r²SCAN+U gives CoCd$_{2}$BaF$_{8}$ [P2/m] an effective electron mass in the b direction of 0.49 m0, an electron effective mass along an axis tilted 6 degrees from [101] of 0.52 m0 and an electron effective mass along an axis tilted 2 degrees from [10$\bar{1}$] of 0.56 m0.
r²SCAN+U gives CaNi(AsO4)(OH) [P212121] an enthalpy of formation of -2.0 eV per atom.
r2SCAN gives BiPt$_{9}$Mg$_{2}$ [P4/mmm] (remark: metallic, and in good metals electrons carry most of the heat) a Pugh's ductility index (B/G) of 2.98, a speed of sound (longitudinal) of 4.06 km/s, a sound velocity v$_{T}$ (shear mode) of 1.95 km/s, a mean acoustic wave velocity of 2.20 km/s, a Θ$_{D}$ of 260 K and a minimum phonon thermal conductivity of 0.70 W/(m K).
r2SCAN gives Ga$_{2}$Rh$_{2}$HfMg [P$\bar{3}$m1] a real dielectric function ε$_{1}$(633 nm) of -3.6 and an optical dielectric constant (imaginary part, 633 nm) of 16.
r²SCAN+rVV10 shifted to the HSE06 gap gives C$_{22}$H$_{14}$O [P$\bar{1}$] an index of refraction at 589 nm for light polarized 27° from the c-axis of 1.65, an index of refraction at 589 nm along a principal axis tilted 57° from a of 2.09 and a refractive index for 589 nm light polarised at an angle of 35° to the b-axis of 2.30.
r2SCAN predicts that CuHfSi [I4/mmm] has a mean Bader atomic volume of hafnium of 14.4 Å^3, a mean Bader atomic volume of copper of 12.6 Å^3 and a mean Bader atomic volume of silicon of 18.3 Å^3.
r2SCAN predicts that Sr2AmVO6 [Fm-3m, cubic] has a volume-normalised absorption cross-section of a small spherical particle in water over 400–700 nm of 4.1 μm²/μm³ and a volume-normalised absorption cross-section of a small spherical particle in water over 700–1350 nm of 18 μm²/μm³.
r²SCAN+U predicts that LaTiSi2O7 [C2] has an electron band mass of 15.00 m0.
r2SCAN predicts that GaZn$_{3}$Y [I4mm] has an imaginary part of the dielectric constant due to interband transitions at 0.5 eV of 22, an imaginary part of the dielectric constant due to interband transitions at 0.75 eV of 29, an imaginary part of the dielectric constant due to interband transitions at 1 eV of 29, an imaginary part of the dielectric constant due to interband transitions at 1.25 eV of 21, an imaginary part of the dielectric constant due to interband transitions at 1.5 eV of 15 and an imaginary part of the dielectric constant due to interband transitions at 2 eV of 15.
r²SCAN+rVV10 predicts that TiTeSe [C2/m] has an enthalpy of formation of -1.1 eV per atom.
r2SCAN predicts that Ta4ZnGa [P4/mcc] has a reflectivity at 450 nm of 49 %, a reflectivity at 550 nm of 53 %, a reflectivity at 633 nm of 53 % and a reflectivity at 650 nm of 53 %.
r²SCAN+rVV10 predicts that C$_{8}$H$_{12}$Cl$_{4}$N$_{4}$Sn [P2$_{1}$/c] has a number of 5s electrons per tin atom in filled states of 1.1, a centroid of the occupied Sn 5s PDOS (E$_{VBM}$ = 0) of -6.87 eV, a number of 5p electrons per tin atom in filled states of 1.3, a centroid of the occupied Sn 5p PDOS (E$_{VBM}$ = 0) of -3.19 eV, a number of 2p electrons per carbon atom in filled states of 2.8 and a centroid of the occupied C 2p PDOS (E$_{VBM}$ = 0) of -4.75 eV.
r2SCAN gives Ga$_{2}$PtMg$_{2}$ [C2/m] a number of 5d electrons per platinum atom in filled states of 9.2, a DOS-weighted average of E − E$_{F}$ over occupied Pt 5d states of -3.82 eV, a number of 4s electrons per gallium atom in filled states of 1.4, a DOS-weighted average of E − E$_{F}$ over occupied Ga 4s states of -6.49 eV, a number of 4p electrons per gallium atom in filled states of 2.7 and a DOS-weighted average of E − E$_{F}$ over occupied Ga 4p states of -3.12 eV.
r2SCAN gives Mn$_{6}$LaAs$_{4}$ [P$\bar{6}$m2] a DOS-weighted average of E − E$_{F}$ over occupied As 4s states of -11.83 eV, a number of 4p electrons per arsenic atom in filled states of 4.1 and a DOS-weighted average of E − E$_{F}$ over occupied As 4p states of -3.97 eV.
r2SCAN gives Y3Mg4Rh4 [Immm] an EFG V$_{zz}$ (Mg) of -0.94 ×10²¹ V/m², an EFG asymmetry (Mg) of 0.39, a magnitude of the Mg quadrupole coupling constant of 4.53 MHz and a position of the highest-frequency peak in the magnesium NQR spectrum of 1.32 MHz.
r2SCAN gives YCo2RhB2 [Cmmm] a bulk modulus K of 210 GPa.
r2SCAN gives CaZrAs$_{2}$O$_{8}$ [I$\bar{4}$m2] a shear modulus μ of 66.1 GPa, an E of 173 GPa, a Poisson ratio of 0.31, a mass density of 4.58 g/cm^3, a modulus of hydrostatic compression of 143 GPa and a Ranganathan–Ostoja-Starzewski anisotropy index of 1.7.
r²SCAN+rVV10 gives Mo$_{6}$AuSe$_{6}$ [C2/m] an unscreened Drude plasma frequency ħω_p of 1.44 eV, a minimum principal-axis bare plasma energy ħω_p,min of 0.59 eV, a lowest plasmon excitation energy of 20.69 eV, a solar absorptance of an opaque sample of 59 %, a T$_{lum}$ (film thickness 10 nm) of 26 % and a hyperbolic bandwidth of 0.00 eV.
r2SCAN predicts that La3Mg2Pd4 [C2/m] has a hyperbolic bandwidth of 0.00 eV and a mean imaginary part of the interband dielectric function from 800 to 2500 nm of 41.
r²SCAN+U+rVV10 gives MnRb$_{2}$BrCl$_{5}$ [I4mm] an enthalpy of formation of -1.6 eV per atom.
r²SCAN+rVV10 gives KSnS3 [P-1] a centroid of the occupied S 3p PDOS (E$_{VBM}$ = 0) of -2.31 eV.
r2SCAN predicts that NbSmBa$_{2}$O$_{6}$ [Fm$\bar{3}$m] has a ΔE(VB1–VB2) of 0.00 eV.
r2SCAN gives NbO2F [Imma] a hole effective mass along the a axis of 4.5 m0, a hole effective mass along the b axis of 10 m0 and a hole mass parallel to the c-axis of 11 m0.
r²SCAN+rVV10 predicts that RbPt2Te3 [R-3m] has an electron band mass of 0.29 m0.
r²SCAN+U gives IrNiLiF$_{6}$ [P4$_{2}$nm] a mean net atomic charge of Li from Bader analysis of 0.92 e, a mean net atomic charge of Ni from Bader analysis of 1.51 e, a mean net atomic charge of Ir from Bader analysis of 1.75 e and a mean net atomic charge of F from Bader analysis of -0.70 e.
r²SCAN+U gives Cu3Mn(SeO3)4 [P-1] a shear modulus μ of 39.0 GPa, an E of 97.4 GPa, a Poisson ratio of 0.25, a mass density of 5.28 g/cm^3, a modulus of hydrostatic compression of 62.9 GPa and a Ranganathan–Ostoja-Starzewski anisotropy index of 0.53.
HSE06 gives Sr2CrSnO6 [C2/m] a calculated minimum direct band gap of 2.06 eV and a calculated band gap with SOC of 2.06 eV.
r²SCAN+rVV10 predicts that PuLiNa$_{2}$Cl$_{6}$ [R3] has a ΔE$_{hull}$ of 47 meV/atom, a crystal binding energy relative to isolated atoms of 3.79 eV per atom, a mass density of 3.43 g/cm^3 and an E$_{form}$ (SOC) of -2.232 eV per atom.
r2SCAN predicts that LuBaGe$_{4}$N$_{7}$ [P6$_{3}$mc] has a m$_{e}$* in the ab plane of 0.25 m0 and an electron effective mass along c of 0.31 m0.
r²SCAN+rVV10 gives KSc(C$_{2}$O$_{4}$)$_{2}$·2H$_{2}$O [P6$_{2}$22] an enthalpy of formation of -1.6 eV per atom.
r2SCAN predicts that AuCu$_{2}$Pd [I4/mmm] has a mean imaginary part of the interband dielectric function from 800 to 2500 nm of 16.
r2SCAN gives CsNpAs$_{2}$O$_{8}$ [P$\bar{3}$] a magnetization M of 0.2 μB/atom.